Computed values

amorphous Al2O3 with 7.2 OH per nm², band of the symmetric Si-C stretch of CH3 bonded to Si (mixed with the Al-O stretch of O bonded to Al and Si; one mode per cell) at the reacting site after the step O-H* + SiMe3(NMe2) → O-SiMe3* + HNMe2, 1.1 nm² cell | r2SCAN+rVV10 (remark: such values missed their lab check in r2SCAN+rVV10; one small patch, and a learned potential made the glass; the product may have lower forms) | harmonic wavenumber 653 cm-1 | harmonic wavenumber with D in place of H 583 cm-1
hydroxylated h-La2O3(0001) (10.0 OH nm⁻²), band of the antisymmetric La-O stretch of O bonded to Hf and three La (one mode per cell) at the reacting site after the step O-HfCl3* + H2O → O-HfCl2(OH)* + HCl (earlier: HfCl4 binds at O-H and loses Cl as HCl), lateral cell size 1.2 nm² | rev-vdW-DF2 (remark: such values missed their lab check in r2SCAN+rVV10; one of several forms of this termination; the product may have lower forms; less sure, as it couples to atoms that were held) | harmonic wavenumber 422 cm-1
(101) surface of α-cristobalite SiO2 with 4.9 Q³ silanols/nm², band of the Si-O stretch of OH bonded to Si (mixed with the bend of OH bonded to Si; motion of the slab's own bonds; the lower in wavenumber of 2 such; 2 modes per cell) at the reacting site before the step O-MoCl4* + BEt3 → O-MoEtCl3* + BEt2Cl (earlier: MoCl5 binds at O-H and loses Cl as HCl), lateral cell size 1.6 nm² | r2SCAN+rVV10 (remark: such values missed their lab check in r2SCAN+rVV10) | harmonic wavenumber (intensity-weighted mean) 911 cm-1 | harmonic wavenumber with D in place of H 926 cm-1
ordered Hf0.5Zr0.5O2 (space group Pc), Hf vacancy paired with Si substituting for Hf (VHf–SiHf), polar orthorhombic phase, Hf and Zr in alternate (001) planes, charge -4, C1 symmetry, local vibrational mode: the highest of 3, mainly a stretch of O-Si | RPBE at r2SCAN's lattice (remark: its lab check passed, but had no case like this) | harmonic wavenumber 1028 cm-1
(0001)-oriented β-Si3N4 with 6.0 NH2 and 6.0 NH surface species per nm², band of the symmetric N-H stretch of hydrogen-bonded NH2 bonded to Hf and Si (one mode per cell) at the reacting site before the step N-HfCl3* + N2H4 → N-HfCl2(NHNH2)* + HCl (earlier: HfCl4 binds at N-H and loses Cl as HCl), lateral cell size 1.5 nm² | DFT (PBEsol) (remark: such values missed their lab check in r2SCAN+rVV10) | harmonic wavenumber 3244 cm-1
uncovered (111) face of iridium, band of the bend of IrH bonded to 9 Ir (the lower in wavenumber of 2 such; one mode per cell) at the reacting site after the step Pt(MeCp)Me3 → C9H15Pt* + H* (Pt(MeCp)Me3 dissociates at a C-H bond of the ring's methyl), lateral cell size 1.0 nm² | r2SCAN+rVV10 (remark: such values missed their lab check in r2SCAN+rVV10; the product may have lower forms) | harmonic wavenumber 403 cm-1 | harmonic wavenumber with D in place of H 286 cm-1
cubic Sc2O3, H in an interstitial position paired with an O vacancy (H_i–V_O), charge -1, C1 symmetry, local vibrational mode: the highest of 3 | PBEsol at r2SCAN's lattice | harmonic wavenumber (80-site cell, one k-point) 1442 cm-1
otherwise hydrogen-terminated Si(111) surface, band of the twist of SiH2 bonded to two Si (mixed with the rock of SiH3 bonded to Si; one mode per cell) at the reacting site after the step Si2H6(g) → Si2H5* + H* (at two neighbouring top atoms (bare Si and bare Si)), lateral cell size 1.2 nm² | rev-vdW-DF2 (remark: the product may have lower forms) | harmonic wavenumber 666 cm-1
3C-SiC (space group F-43m), H in an interstitial position paired with Al substituting for Si (H_i–Al_Si), 3C polytype, charge 0, Cs symmetry, local vibrational mode: the highest of 3, mainly a stretch of C-H | r2SCAN meta-GGA (remark: rough, as the stretch pulls hard on its neighbours) | harmonic wavenumber 2840 cm-1 | harmonic wavenumber (D in place of the defect's H) 2085 cm-1 | harmonic wavenumber (¹³C in place of ¹²C at a C 1.10 Å from the defect's H) 2832 cm-1
cubic Y2O3 (space group Ia-3), N on O's site next to Si on Y's site, charge +1, C1 symmetry, local vibrational mode: the 3rd highest of 5, shared by the defect's Si and N | r2SCAN meta-GGA (remark: its lab check passed, but had no case like this) | harmonic wavenumber 757 cm-1 | harmonic wavenumber (³⁰Si in place of ²⁸Si at the defect's Si) 747 cm-1 | harmonic wavenumber (¹⁵N in place of ¹⁴N at the defect's N) 754 cm-1 | harmonic wavenumber (¹⁸O in place of ¹⁶O at an O 1.69 Å from the defect's Si) 738 cm-1
uncovered (0001) face of ruthenium, band of the symmetric Ru-C stretch of CH3 bonded to three Ru (one mode per cell) at the reacting site after the step GaMe3 → GaMe2* + Me*, lateral cell size 1.0 nm² | rev-vdW-DF2 (remark: such values missed their lab check in r2SCAN+rVV10; the product may have lower forms) | harmonic wavenumber 381 cm-1
amorphous InGaZnO4 surface model (OH coverage = 6.9 nm⁻²), band of the In-O stretch of OH bonded to Ga and In (mixed with the skeletal bend at OH bonded to Ga and In; skeletal bend at Mo bonded to Cl and four O; one mode per cell) at the reacting site before the step O-H* + O-MoO2Cl* → (O)2MoO2* + HCl (earlier: MoO2Cl2 binds at O-H and loses Cl as HCl), lateral cell size 1.2 nm² | DFT (PBEsol) (remark: such values missed their lab check in r2SCAN+rVV10; one small patch, and a learned potential made the glass; less sure, as it couples to atoms that were held) | harmonic wavenumber 404 cm-1
2H-MoS2 (space group P63/mmc), Re substituting for Mo paired with C substituting for S (ReMo–CS), 2H polytype, at the measured lattice, charge -1, Cs symmetry, local vibrational mode: the 2nd highest of 3 | HSE06 hybrid DFT | harmonic wavenumber 606 cm-1
sinoite (Si2N2O), P substituting for Si paired with B substituting for Si (PSi–BSi), charge 0, C1 symmetry, local vibrational mode: the highest of 2, mainly a stretch of O-P | r2SCAN meta-GGA (remark: its lab check passed, but had no case like this; may lie within the host's longitudinal optical band) | harmonic wavenumber 1240 cm-1
monoclinic ZrO2 (space group P21/c), Si substituting for Zr paired with Ge substituting for Zr (SiZr–GeZr), charge 0, C1 symmetry, local vibrational mode: the highest of 2, mainly a stretch of O-Si | HSE06 at r2SCAN's lattice (remark: its lab check passed, but had no case like this) | harmonic wavenumber 940 cm-1
As1 Ga1, Cu substituting for Ga paired with B substituting for Ga (CuGa–BGa), charge -1, Cs symmetry, local vibrational mode: the 3rd highest of 3 | PBEsol at r2SCAN's lattice | harmonic wavenumber (64-site cell, one k-point) 467 cm-1
bixbyite In2O3, Si substituting for In paired with Mg substituting for In (SiIn–MgIn), charge 0, C1 symmetry, local vibrational mode: the 3rd highest of 6 found about its light atoms | HSE06 at r2SCAN's lattice (remark: its lab check passed, but had no case like this; the structure may be metastable in r2SCAN; further local modes may be missing) | harmonic wavenumber 752 cm-1
zinc-blende Si0.5Ge0.5, O in an interstitial position paired with B substituting for Si (O_i–B_Si), an ordered alloy, charge -1, C1 but nearly Cs symmetry, local vibrational mode: the highest of 6, mainly a stretch of Si-O | RPBE at r2SCAN's lattice (remark: the structure may be metastable in r2SCAN) | harmonic wavenumber (64-site cell, one k-point) 966 cm-1
uncovered (110) face of tungsten, band of the in-plane vibration of H bonded to three W (the lower in wavenumber of 2 such; 2 modes per cell) at the reacting site after the step aniline → NHPh* + H* (aniline dissociates at a bond to H), lateral cell size 1.1 nm² | DFT (PBEsol) (remark: such values missed their lab check in r2SCAN+rVV10; the product may have lower forms) | harmonic wavenumber (intensity-weighted mean) 590 cm-1
Ga1 Sb1, Sb vacancy paired with Be substituting for Ga (VSb–BeGa), charge +2, C3v symmetry, local vibrational mode: the 2nd highest of 2 | PBEsol at r2SCAN's lattice | harmonic wavenumber (64-site cell, one k-point) 258 cm-1
CaF2 (space group Fm-3m), O on F's site next to interstitial F, charge -1, C3v symmetry, local vibrational mode: the highest of 3, shared by the defect's O and F | RPBE at r2SCAN's lattice | harmonic wavenumber 477 cm-1
2H-WSe2, H in an interstitial position paired with O substituting for Se (H_i–O_Se), 2H polytype, at the measured lattice, charge 0, C3v symmetry, local vibrational mode: the highest of 4, mainly a stretch of O-H | DFT (PBEsol) | harmonic wavenumber (72-site cell, one k-point) 3006 cm-1
CuAu-I ordered In0.5Ga0.5As (space group P-4m2), Si substituting for In paired with Be substituting for Ga (SiIn–BeGa), In and Ga in alternate (001) planes (the real alloy is mostly random), charge 0, C1 symmetry, local vibrational mode: the 2nd highest of 6 | r2SCAN meta-GGA | harmonic wavenumber 425 cm-1 | harmonic wavenumber (64-site cell, one k-point) 413 cm-1
uncovered (110) face of molybdenum, band of the antisymmetric deformation of CH3 bonded to N (the higher in wavenumber of 2 such; 2 modes per cell) at the reacting site before the step NMe2* + H* → HNMe2 (earlier: HNMe2 dissociates at a bond to H), lateral cell size 1.1 nm² | r2SCAN+rVV10 (remark: such values missed their lab check in r2SCAN+rVV10) | harmonic wavenumber (intensity-weighted mean) 1476 cm-1 | harmonic wavenumber with D in place of H 1068 cm-1
hexagonal BN, N on the B site paired with C substituting for B (NB–CB), at the measured lattice, charge -1, C1 symmetry, local vibrational mode: the only one, mainly a stretch of N-C | HSE06 hybrid DFT (remark: the structure may be metastable in r2SCAN; may lie within the host's longitudinal optical band) | harmonic wavenumber 1638 cm-1
bare Al(111), band of the symmetric C-H stretch of CH3 bonded to N (one mode per cell) at the reacting site after the step SiMe3(NMe2) → SiMe3* + NMe2*, 1.1 nm² cell | DFT (PBEsol) (remark: such values missed their lab check in r2SCAN+rVV10; the product may have lower forms) | harmonic wavenumber 2843 cm-1
ferroelectric orthorhombic HfO2, H in an interstitial position paired with Ta substituting for Hf (H_i–Ta_Hf), charge -3, C1 symmetry, local vibrational mode: the 3rd highest of 3 | RPBE at r2SCAN's lattice (remark: its lab check passed, but had no case like this; may lie within the host's longitudinal optical band) | harmonic wavenumber 780 cm-1
O1 Zn1, N substituting for O paired with Cu substituting for Zn (NO–CuZn), charge -1, C3v symmetry, local vibrational mode: the highest of 2, 2-fold degenerate | RPBE at r2SCAN's lattice (remark: its lab check passed, but had no case like this; may lie within the host's longitudinal optical band) | harmonic wavenumber 613 cm-1
Te1 Zn1, H in an interstitial position paired with Cl substituting for Te (H_i–Cl_Te), charge 0, C2v symmetry, local vibrational mode: the 4th highest of 4 | r2SCAN meta-GGA | harmonic wavenumber 222 cm-1 | harmonic wavenumber (³⁷Cl in place of ³⁵Cl at the defect's Cl) 218 cm-1
bare GaN(10-10), band of the C-H stretch of CH3 bonded to N (one mode per cell) at the reacting site after the step Hf(NMe2)4 → Hf(NMe2)3* + NMe2*, lateral cell size 1.0 nm² | r2SCAN+rVV10 (remark: the product may have lower forms) | harmonic wavenumber 3092 cm-1 | anharmonic wavenumber (Morse estimate) 2965 cm-1 | harmonic wavenumber with D in place of H 2284 cm-1
NH2/H-terminated AlN(10-10) (one NH2 on each surface Al, one H on each surface N), band of the bend of NH bonded to Al and Si (one mode per cell) at the reacting site after the step N-H* + SiMe3(NMe2) → N-SiMe3* + HNMe2, lateral cell size 0.9 nm² | DFT (PBEsol) (remark: the product may have lower forms) | harmonic wavenumber 1157 cm-1